Crystal & Symmetry & Functional & Current spin polarization [%] \\
\hline
K₃SrB₂O₆ & P3̄m1 & r2SCAN & -100 \\
U₂AgNa₃S₆ & C2/m & r2SCAN & 100 \\
PbCr3(BO3)4 & R32 & r2SCAN+U & 99 \\
Eu₂Sr₂SbAsO & I4mm & r2SCAN+rVV10 & 78 \\
WBiO₄ & Cmcm & r2SCAN+U & 100 \\
Ba3YbRu2O9 & P63/mmc & r2SCAN & -100 \\
CsV2WO8 & P-3m1 & r2SCAN+U & 100 \\
Ce₄O₄Se₃ & Amm2 & r2SCAN & 37 \\
Pu₃PbRb₃Se₈ & R3̄m & r2SCAN+rVV10 & 100 \\
TiFeBa₂O₆ & P3m1 & r2SCAN+U & 100 \\
Cr₄MgO₈ & R3̄m & r2SCAN+U & -29 \\
CrTb₈Te₁₃Cl & Cmc2₁ & r2SCAN+rVV10 & -20 \\